Computed values

[DFT (r2SCAN)] Be3HgMg2Te6 (Cm, monoclinic): volume per atom = 28.2 Å³ per atom